We ran DD-RSH-CAM on monoclinic CsAgC2 [C2/m, monoclinic] and found that its theoretical energy band gap is 4.83 eV.
When monoclinic SnPtS3Se [Cm, monoclinic] (+2% axial strain in the [001] direction) is calculated with rVV10 (remark: without LO-TO splitting), the highest-frequency Γ mode without LO–TO splitting is 301 cm^-1.
When cubic FeCu4In [F-43m, cubic] is calculated with PET-OMat-S (machine-learned potential) (remark: not the ground state), the ΔEf is 0.18 eV per atom.
We ran GW (G0W0@HSE06) on monoclinic NaHBrI [Pm, monoclinic] and found that its theoretical energy band gap is 6.02 eV.